First-principles data

r²SCAN gives the oxygen vacancy near the interface between HfO₂ and In-terminated InP(001) (2.1 Å into the amorphous HfO2 from interface 1, the upper cation-terminated (001) face of InP against HfO2, at a site bonded to 3 Hf) (remark: one site in one model; one charge is only metastable; includes a wider rearrangement of the stack; the carrier is trapped on other atoms nearby; not converged with the cell's size; a lower structure may be missing; the same calculation in HSE06 missed its lab check) a (+2/0) charge transition level above the VBM of InP of 2.05 eV.